With r2SCAN, we obtain for B3Ca4LaO10 (Cm, no. 8) a density ρ of 3.51 g/cm3, a decomposition energy (negative if stable) of 1 meV per atom and a cohesive energy (E_coh) of 6.51 eV per atom.
With r2SCAN, we obtain for CaGaAlSe4 (P4/nbm) a density ρ of 4.25 g/cm3, a decomposition energy (negative if stable) of 14 meV per atom and a cohesive energy (E_coh) of 3.94 eV per atom.
With r2SCAN, we obtain for Ge6SiO8 (F-43m) a density ρ of 4.08 g/cm3, a decomposition energy (negative if stable) of 169 meV per atom and a cohesive energy (E_coh) of 4.90 eV per atom.
Calculations on Nd2O12W3 (C2/c, no. 15) with HSE06 yield a density ρ of 6.85 g/cm3 and a decomposition energy (negative if stable) of -23 meV per atom. Measurements on it find a density of 7030 kg/m³.
With r2SCAN, we obtain for CuZn2GaS4 (I-42m) a density ρ of 4.27 g/cm3, a decomposition energy (negative if stable) of 3 meV per atom and a cohesive energy (E_coh) of 3.52 eV per atom.
Calculations on Co2NbTe2 (Pnma, no. 62) with r2SCAN+rVV10 yield a density ρ of 7.77 g/cm3, a decomposition energy (negative if stable) of 106 meV per atom, a cohesive energy (E_coh) of 4.61 eV per atom and a D(E_F) of 0.34 per eV per atom.
With r2SCAN+rVV10, we obtain for LiPPr (P63/mmc, no. 194) a density ρ of 4.96 g/cm3, a decomposition energy (negative if stable) of 15 meV per atom and a D(E_F) of 0.38 per eV per atom.
With optB86b-vdW, we obtain for SbSe2 (C2/m, no. 12) a density ρ of 5.73 g/cm3 and a decomposition energy (negative if stable) of 0 meV per atom.